Relaxed structures from a DFT study of Ni on B's site at the perfect screw dislocation in BN (F-43m)

They can include metastable forms and reference structures, such as a clean host or a free molecule. Learned potentials proposed many of the starting structures, and made any amorphous part.

The defect in the dipole's cell (B287N288Ni, net moment 3 μB), relaxed in r2SCAN:
576
Lattice="13.5706 -12.5353 1.2763 13.1723 12.5353 -1.2763 0 0 10.2107" pbc="T T T"
N 7.886 5.988 -0.597
B 9.38 6.489 -0.469
N 10.878 3.885 -0.35
N 16.783 6.033 -0.363
B 18.263 6.561 -0.44
N 9.384 8.033 -0.441
N 15.314 3.933 -0.278
B 12.353 4.419 -0.309
B 16.784 4.473 -0.335
N 12.347 5.983 -0.332
B 13.821 6.521 -0.309
N 13.814 8.085 -0.282
B 10.859 8.571 -0.329
B 15.284 8.624 -0.278
N 13.868 1.824 -0.159
B 15.324 2.368 -0.195
N 10.858 10.133 -0.24
N 15.267 10.191 -0.198
B 12.314 10.68 -0.163
B 9.503 0.194 0.008
B 25.11 0.233 0.015
B 2.744 0.286 0.024
B 13.905 0.255 -0.021
B 18.245 0.315 -0.03
N 11.043 -2.399 0.25
B 16.9 -1.813 0.193
N 8.15 -0.385 0.242
B 7.047 0.388 0.244
N 2.709 1.853 0.168
B 4.159 2.399 0.252
N 4.16 3.953 0.342
Ni 20.421 0.158 0.36
B 19.948 -3.906 0.524
N 19.949 -2.337 0.486
B 8.082 -1.858 0.477
N 7.129 1.864 0.509
B 22.002 2.359 0.492
N 22.028 3.922 0.505
B 5.637 4.474 0.461
B 7.131 6.527 0.612
N 20.522 1.999 0.707
B 6.575 -3.896 0.761
N 6.572 -2.334 0.811
B 8.649 2.329 0.795
N 8.64 3.891 0.768
B 19.007 4.487 0.807
N 19.01 6.037 0.788
N 5.087 -4.415 0.86
B 21.539 -1.942 0.862
N 17.528 3.959 0.927
B 10.13 4.407 0.87
N 10.124 5.964 0.853
B 11.604 6.496 0.926
B 16.039 6.547 0.939
B 17.527 2.4 1.017
N 13.1 3.906 0.998
B 14.569 4.445 0.991
N 14.564 6.01 0.965
N 11.601 8.057 0.957
N 16.032 8.11 0.964
B 13.07 8.597 1.008
B 3.552 -1.805 1.083
N 11.657 1.798 1.079
N 16.069 1.853 1.103
B 13.115 2.339 1.078
N 13.058 10.163 1.09
B 14.514 10.707 1.124
N 21.747 -0.524 1.18
N 10.286 -0.319 1.341
N 14.653 -0.263 1.297
N 18.907 -0.286 1.324
N 25.863 -0.287 1.251
N 3.498 -0.233 1.253
B 11.711 0.224 1.264
B 22.976 0.195 1.333
B 0.555 0.258 1.295
B 4.922 0.325 1.333
B 16.089 0.284 1.251
B 14.696 -1.832 1.431
N 11.866 -10.733 1.472
B 13.322 -10.191 1.473
B 13.261 -3.937 1.548
N 13.244 -2.374 1.467
B 10.295 -1.878 1.523
N 4.906 1.88 1.526
N 13.302 -8.627 1.553
B 14.769 -8.089 1.559
N 14.761 -6.529 1.586
B 11.8 -6.03 1.63
B 16.233 -5.994 1.612
N 11.794 -4.472 1.602
N 16.221 -4.437 1.589
B 17.693 -3.908 1.633
N 17.656 -2.359 1.552
B 19.102 -1.793 1.573
N 22.807 1.78 1.603
B 10.331 -8.111 1.683
N 10.325 -6.554 1.703
N 8.835 -2.417 1.699
B 6.366 2.41 1.71
N 19.211 -6.512 1.762
B 8.828 -3.948 1.77
N 6.388 3.944 1.786
B 7.329 -5.993 1.943
N 20.706 -4.458 1.886
B 21.255 4.447 1.867
N 7.33 -4.44 1.952
N 19.758 3.953 2.03
B 7.885 4.435 1.958
N 7.886 5.988 1.958
B 22.215 -3.994 2.084
B 19.765 2.389 2.051
B 9.38 6.487 2.09
B 18.264 6.559 2.113
N 9.385 8.03 2.12
B 4.336 -3.894 2.197
N 22.238 -2.484 2.175
B 5.786 -1.792 2.248
N 9.425 1.778 2.229
N 10.878 3.884 2.203
B 12.353 4.419 2.244
B 16.785 4.472 2.216
N 12.347 5.983 2.222
N 16.783 6.032 2.191
B 13.821 6.521 2.244
B 10.86 8.568 2.229
N 4.318 -2.324 2.279
B 23.699 -1.897 2.331
N 18.276 1.873 2.281
B 10.893 2.315 2.282
N 15.314 3.933 2.275
N 13.814 8.085 2.272
B 15.284 8.623 2.275
N 10.86 10.126 2.32
N 13.867 1.824 2.395
B 15.324 2.368 2.357
N 15.266 10.19 2.356
B 12.314 10.677 2.395
N 1.305 -0.26 2.532
N 23.728 -0.322 2.527
N 5.696 -0.204 2.533
B 13.904 0.255 2.535
B 18.259 0.312 2.482
N 12.466 -0.29 2.582
N 16.829 -0.24 2.587
B 9.503 0.194 2.561
B 25.127 0.229 2.584
B 2.744 0.287 2.578
N 14.078 -10.708 2.708
B 15.531 -10.165 2.744
B 12.495 -1.856 2.721
B 16.902 -1.811 2.745
N 2.709 1.854 2.722
B 11.099 -10.21 2.825
N 15.517 -8.603 2.826
N 14.007 -4.452 2.837
B 15.474 -3.916 2.831
N 11.043 -2.399 2.803
N 15.449 -2.352 2.753
N 8.15 -0.385 2.795
B 7.047 0.388 2.797
B 4.159 2.4 2.805
N 11.081 -8.643 2.902
B 12.553 -8.111 2.861
B 16.985 -8.065 2.882
N 12.545 -6.549 2.885
N 16.982 -6.508 2.912
B 14.016 -6.014 2.862
B 11.048 -3.955 2.89
N 4.16 3.954 2.895
B 9.573 -6.03 3.026
B 18.462 -5.983 2.989
N 9.573 -4.482 3.004
N 18.457 -4.426 2.97
N 19.948 -2.353 3.031
B 8.082 -1.858 3.03
B 22.023 2.324 3.018
B 5.638 4.475 3.014
B 19.945 -3.906 3.073
N 7.129 1.864 3.062
N 22.012 3.893 3.055
N 8.083 -6.533 3.151
B 7.132 6.531 3.165
B 6.575 -3.897 3.314
N 20.507 1.851 3.279
B 8.649 2.329 3.348
N 8.64 3.891 3.321
B 19.011 4.475 3.349
N 19.012 6.03 3.339
N 5.087 -4.416 3.413
N 6.571 -2.334 3.364
B 21.457 -1.887 3.36
B 10.13 4.407 3.424
N 10.124 5.965 3.408
N 21.536 -0.398 3.52
B 20.41 0.38 3.51
N 17.529 3.953 3.476
B 14.57 4.445 3.542
N 14.564 6.009 3.518
B 11.604 6.496 3.481
B 16.039 6.546 3.49
N 11.601 8.057 3.512
N 16.032 8.11 3.516
B 3.552 -1.805 3.636
N 11.657 1.797 3.632
B 13.115 2.339 3.631
B 17.532 2.396 3.555
N 13.1 3.906 3.551
B 13.07 8.597 3.562
N 13.057 10.162 3.645
N 16.072 1.853 3.653
B 14.513 10.706 3.678
N 25.866 -0.289 3.814
N 3.498 -0.232 3.807
N 19.072 -0.214 3.845
B 11.711 0.224 3.817
B 22.892 0.195 3.822
B 16.091 0.284 3.803
N 10.285 -0.319 3.894
N 14.654 -0.262 3.854
B 0.556 0.258 3.854
B 4.922 0.325 3.886
N 11.871 -10.733 4.027
B 13.324 -10.19 4.027
N 13.245 -2.374 4.021
B 14.697 -1.831 3.984
N 13.304 -8.626 4.106
B 14.771 -8.088 4.112
N 14.764 -6.526 4.139
N 16.228 -4.428 4.142
B 13.261 -3.937 4.101
N 17.684 -2.329 4.102
B 10.294 -1.879 4.076
B 19.153 -1.793 4.126
N 22.8 1.775 4.145
N 4.906 1.88 4.079
B 10.326 -8.123 4.234
B 11.798 -6.033 4.182
B 16.237 -5.99 4.165
N 11.793 -4.475 4.155
B 17.705 -3.897 4.183
N 10.32 -6.562 4.256
N 19.213 -6.51 4.315
B 8.827 -3.949 4.323
N 8.834 -2.418 4.252
B 6.366 2.41 4.263
N 6.388 3.945 4.339
N 20.705 -4.45 4.438
B 21.256 4.438 4.415
B 7.329 -5.997 4.494
N 7.329 -4.442 4.505
B 7.886 4.437 4.51
N 7.886 5.992 4.509
B 22.202 -3.959 4.624
B 19.738 2.406 4.634
N 19.76 3.943 4.577
B 9.377 6.497 4.638
B 4.337 -3.895 4.75
N 22.208 -2.42 4.699
N 16.783 6.03 4.741
B 18.264 6.557 4.663
N 9.377 8.05 4.665
N 4.318 -2.324 4.832
B 5.786 -1.793 4.8
N 9.425 1.778 4.781
N 18.275 1.878 4.837
B 10.894 2.315 4.834
N 10.878 3.884 4.756
N 15.314 3.933 4.827
B 12.353 4.419 4.797
B 16.785 4.47 4.766
N 12.347 5.983 4.775
B 13.821 6.52 4.796
N 13.815 8.084 4.824
B 10.854 8.577 4.777
B 15.285 8.623 4.828
B 23.672 -1.881 4.872
N 13.868 1.825 4.947
B 15.325 2.369 4.907
N 10.847 10.136 4.867
N 15.267 10.19 4.908
B 12.305 10.68 4.944
B 18.288 0.327 5.029
N 1.304 -0.26 5.088
N 12.467 -0.29 5.135
N 23.659 -0.32 5.05
N 5.696 -0.204 5.086
N 16.861 -0.234 5.122
B 9.503 0.194 5.114
B 25.092 0.227 5.124
B 2.744 0.287 5.132
B 13.905 0.255 5.086
N 14.079 -10.709 5.262
B 15.531 -10.165 5.297
N 15.459 -2.347 5.303
B 12.496 -1.856 5.273
B 16.916 -1.804 5.293
N 8.149 -0.385 5.348
B 7.047 0.388 5.35
N 2.709 1.854 5.274
B 11.098 -10.217 5.374
N 15.518 -8.602 5.379
B 12.553 -8.113 5.413
B 16.986 -8.064 5.435
N 12.544 -6.55 5.438
B 14.018 -6.013 5.414
N 14.01 -4.45 5.389
B 11.048 -3.956 5.442
B 15.479 -3.912 5.383
N 11.043 -2.4 5.356
B 4.16 2.4 5.358
N 4.16 3.954 5.447
N 11.078 -8.648 5.454
N 16.984 -6.505 5.464
B 18.464 -5.98 5.542
N 18.46 -4.42 5.523
B 9.572 -6.034 5.578
N 9.573 -4.484 5.556
B 19.947 -3.902 5.626
N 19.947 -2.34 5.582
B 8.082 -1.859 5.583
N 7.129 1.865 5.614
B 22.021 2.332 5.572
N 22.012 3.895 5.606
B 5.638 4.476 5.566
N 8.082 -6.54 5.701
B 7.132 6.532 5.717
N 20.499 1.867 5.84
B 6.575 -3.898 5.866
N 6.572 -2.335 5.917
B 21.448 -1.861 5.917
B 8.649 2.33 5.901
N 8.64 3.892 5.873
B 19.008 4.48 5.903
N 19.012 6.031 5.888
N 5.087 -4.417 5.965
N 17.528 3.955 6.028
B 10.13 4.408 5.975
N 10.123 5.968 5.956
B 11.603 6.498 6.031
B 16.039 6.546 6.042
B 20.406 0.398 6.117
B 17.525 2.402 6.113
N 13.1 3.906 6.103
B 14.57 4.445 6.095
N 14.564 6.009 6.07
N 11.6 8.06 6.061
N 16.033 8.11 6.068
B 13.07 8.598 6.113
B 3.552 -1.805 6.188
N 21.515 -0.381 6.151
N 11.657 1.798 6.184
N 16.072 1.854 6.204
B 13.116 2.339 6.183
N 13.056 10.163 6.194
B 14.512 10.707 6.228
B 16.101 0.287 6.349
N 10.285 -0.319 6.446
N 14.661 -0.261 6.4
N 25.844 -0.289 6.359
N 3.499 -0.232 6.36
N 19.059 -0.202 6.393
B 11.711 0.224 6.369
B 22.876 0.202 6.38
B 0.546 0.258 6.403
B 4.922 0.325 6.439
B 14.701 -1.829 6.534
N 11.862 -10.736 6.577
B 13.321 -10.193 6.578
N 13.247 -2.373 6.573
B 10.294 -1.879 6.629
N 4.906 1.88 6.632
N 13.302 -8.628 6.658
B 14.77 -8.088 6.665
N 14.764 -6.526 6.692
B 11.799 -6.033 6.735
B 16.237 -5.989 6.717
N 11.794 -4.474 6.707
N 16.23 -4.426 6.694
B 13.262 -3.936 6.653
B 17.706 -3.896 6.737
N 17.686 -2.325 6.656
B 19.148 -1.788 6.679
N 22.8 1.782 6.695
B 10.327 -8.122 6.786
N 10.32 -6.562 6.808
N 8.834 -2.419 6.804
B 6.366 2.41 6.816
N 19.213 -6.508 6.867
B 8.827 -3.95 6.874
N 6.388 3.945 6.891
B 7.329 -5.998 7.045
N 20.705 -4.446 6.99
B 21.256 4.445 6.969
N 7.33 -4.443 7.057
N 19.756 3.958 7.127
B 7.886 4.436 7.062
N 7.886 5.991 7.061
B 22.201 -3.954 7.176
B 19.731 2.43 7.188
B 9.378 6.494 7.187
B 18.263 6.561 7.215
N 9.381 8.043 7.213
B 4.337 -3.894 7.301
N 22.206 -2.412 7.259
N 9.425 1.778 7.334
N 10.878 3.885 7.307
B 12.353 4.419 7.349
B 16.783 4.472 7.321
N 12.347 5.984 7.326
N 16.783 6.032 7.294
B 13.821 6.521 7.349
B 10.857 8.575 7.327
N 4.318 -2.324 7.384
B 23.67 -1.877 7.424
B 5.787 -1.793 7.352
N 18.27 1.887 7.392
B 10.894 2.315 7.386
N 15.314 3.933 7.379
N 13.815 8.085 7.376
B 15.285 8.623 7.379
N 10.855 10.136 7.415
N 13.869 1.825 7.499
B 15.324 2.369 7.461
N 15.266 10.19 7.459
B 12.31 10.68 7.493
N 1.302 -0.26 7.636
N 23.649 -0.315 7.608
N 5.696 -0.204 7.638
B 13.906 0.255 7.637
B 18.268 0.337 7.579
N 12.467 -0.29 7.685
N 16.853 -0.23 7.671
B 9.503 0.194 7.666
B 25.088 0.23 7.676
B 2.742 0.286 7.682
N 14.075 -10.71 7.814
B 15.53 -10.166 7.849
B 12.496 -1.856 7.825
B 16.912 -1.803 7.846
N 2.708 1.853 7.826
B 11.097 -10.215 7.925
N 15.517 -8.603 7.931
N 14.01 -4.45 7.941
B 15.479 -3.913 7.936
N 11.043 -2.4 7.908
N 15.458 -2.346 7.855
N 8.15 -0.385 7.9
B 7.047 0.388 7.902
B 4.159 2.399 7.91
N 11.078 -8.646 8.006
B 12.552 -8.112 7.966
B 16.985 -8.064 7.987
N 12.545 -6.55 7.99
N 16.983 -6.506 8.017
B 14.018 -6.013 7.967
B 11.048 -3.955 7.994
N 4.16 3.953 8
B 9.573 -6.032 8.13
B 18.464 -5.981 8.095
N 9.573 -4.483 8.108
N 18.46 -4.42 8.076
N 19.948 -2.34 8.137
B 8.082 -1.858 8.135
B 22.027 2.342 8.123
B 5.638 4.475 8.119
B 19.948 -3.906 8.18
N 7.129 1.864 8.167
N 22.015 3.902 8.159
N 8.083 -6.537 8.253
B 7.132 6.529 8.27
B 6.575 -3.897 8.418
N 20.508 1.892 8.363
N 8.64 3.891 8.425
N 19.009 6.041 8.439
N 5.087 -4.415 8.516
N 6.572 -2.334 8.469
B 21.451 -1.875 8.489
B 8.649 2.33 8.453
B 10.13 4.407 8.527
B 19.003 4.496 8.456
N 10.124 5.966 8.508
B 20.398 0.439 8.617
N 17.526 3.959 8.582
B 14.57 4.445 8.648
N 14.564 6.009 8.623
B 11.604 6.497 8.583
B 16.039 6.546 8.596
N 11.601 8.059 8.613
N 16.032 8.11 8.621
B 3.552 -1.805 8.74
N 11.657 1.798 8.736
B 13.115 2.339 8.735
B 17.524 2.403 8.676
N 13.1 3.906 8.655
B 13.07 8.598 8.665
N 13.058 10.163 8.746
N 21.51 -0.373 8.784
N 16.07 1.855 8.758
B 14.513 10.707 8.78
N 25.853 -0.287 8.906
N 3.498 -0.233 8.911
N 19.039 -0.201 8.922
B 11.712 0.224 8.921
B 16.091 0.286 8.903
N 10.286 -0.319 8.998
N 14.654 -0.261 8.95
B 22.896 0.216 8.954
B 0.551 0.258 8.951
B 4.922 0.324 8.991
N 11.862 -10.735 9.129
B 13.32 -10.193 9.13
N 13.245 -2.373 9.124
B 14.697 -1.83 9.086
N 13.302 -8.628 9.21
B 14.77 -8.089 9.217
N 14.763 -6.527 9.244
N 16.229 -4.428 9.247
B 13.261 -3.937 9.205
N 17.68 -2.327 9.208
B 10.295 -1.878 9.181
B 19.136 -1.8 9.226
N 22.804 1.785 9.247
N 4.906 1.88 9.184
B 10.328 -8.118 9.34
B 11.799 -6.032 9.287
B 16.236 -5.991 9.27
N 11.794 -4.474 9.259
B 17.704 -3.9 9.291
N 10.321 -6.56 9.361
N 19.212 -6.51 9.419
B 8.828 -3.948 9.427
N 8.835 -2.417 9.356
B 6.366 2.41 9.368
N 6.388 3.944 9.444
N 20.706 -4.45 9.542
B 21.258 4.455 9.526
B 7.329 -5.993 9.599
N 7.33 -4.44 9.609
B 7.885 4.435 9.615
B 22.21 -3.973 9.726
N 19.75 3.986 9.671
N 22.228 -2.445 9.805
B 19.737 2.466 9.766
B 4.336 -3.894 9.854
N 4.318 -2.324 9.936
B 5.786 -1.792 9.905
N 9.425 1.778 9.886
B 10.894 2.315 9.939
B 23.69 -1.884 9.972
N 18.268 1.888 9.952
N 1.304 -0.26 10.187
N 12.467 -0.29 10.239
N 23.689 -0.314 10.151
N 5.696 -0.204 10.191
N 16.826 -0.236 10.218
N 14.076 -10.709 10.365
B 15.53 -10.166 10.401
N 15.449 -2.351 10.407
B 12.496 -1.856 10.378
B 11.096 -10.211 10.48
N 15.517 -8.603 10.484
B 12.552 -8.112 10.518
B 16.985 -8.065 10.539
N 12.545 -6.549 10.543
B 14.016 -6.014 10.519
N 14.007 -4.452 10.494
B 11.049 -3.954 10.547
B 15.474 -3.917 10.489
N 11.08 -8.643 10.559
N 16.982 -6.508 10.569
B 18.463 -5.983 10.647
N 18.458 -4.423 10.628
B 9.575 -6.028 10.684
N 9.574 -4.481 10.661
N 8.085 -6.529 10.806
